Q: What does ωB97X-D3(BJ) give for gaseous ZrF4(py)⁻ (doublet, anion of: tetrafluoro(pyridine)zirconium)?
A: The length of the shortest bond between central Zr and ligand F is 1.950 Å, the longest Zr–F distance from the central atom to a ligand is 1.982 Å, the interatomic distance d(Zr-N) is 2.177 Å, the F-Zr-F bond angle (min.) is 92 deg, the max. bond angle F-Zr-F is 173 deg and the smallest ∠(F–Zr–N) is 86 deg.

Q: What does ωB97X-D3(BJ) give for gaseous ZrF4(OH2)⁻ (doublet, in loosely held pieces, anion of: aquatetrafluorozirconium)?
A: The shortest zirconium–fluorine distance is 1.976 Å and the interatomic distance d(Zr-O) is 3.914 Å.

Task: estimate the ωB97X-D3(BJ) result for gaseous ZrF4(OMe2)⁺ (doublet, in loosely held pieces, cation of: (dimethyl ether)tetrafluorozirconium).
Answer: shortest zirconium–fluorine distance 1.881 Å and interatomic distance d(Zr-O) 4.310 Å

Q: What does ωB97X-D3(BJ) give for gaseous ZrF4(NCMe)⁻ (doublet, anion of: (acetonitrile)tetrafluorozirconium)?
A: The length of the shortest bond between central Zr and ligand F is 1.954 Å, the longest Zr–F distance from the central atom to a ligand is 1.982 Å, the interatomic distance d(Zr-N) is 2.171 Å, the F-Zr-F bond angle (min.) is 89 deg, the max. bond angle F-Zr-F is 127 deg and the smallest ∠(F–Zr–N) is 87 deg.

Q: What does PBE0-D3(BJ) give for gaseous ZrF4(CO)?
A: The shortest Zr-F distance, centre to ligand is 1.892 Å, the maximum centre–ligand Zr–F bond distance is 1.903 Å, the Zr-C bond length (central atom to ligand) is 2.732 Å, the intrinsic atomic orbital charge on the central Zr is 1.90 e and the net atomic charge of the central zirconium atom by Bader partitioning is 2.78 e.

Q: What does ωB97X-D3(BJ) give for gaseous ZrF4(OH2)⁺ (doublet, in loosely held pieces, cation of: aquatetrafluorozirconium) (remark: DFT may falsely share the charge between the ion's pieces)?
A: The shortest zirconium–fluorine distance is 1.864 Å and the interatomic distance d(Zr-O) is 4.404 Å.

Task: estimate the ωB97X-D3(BJ) result for gaseous ZrF4(py)⁺ (doublet, in loosely held pieces, cation of: tetrafluoro(pyridine)zirconium).
Answer: shortest zirconium–fluorine distance 1.884 Å and interatomic distance d(Zr-N) 3.767 Å

Task: estimate the ωB97X-D3(BJ) result for gaseous ZrF4(C2H4) (name: (ethylene)tetrafluorozirconium).
Answer: length of the shortest bond between central Zr and ligand F 1.899 Å, longest Zr–F distance from the central atom to a ligand 1.912 Å, Zr–C interatomic distance (central atom to ligand) 2.982 Å, smallest C2H4-Zr-F angle 75 degrees, largest C2H4-Zr-F angle 176 degrees and F-Zr-F bond angle (min.) 101 deg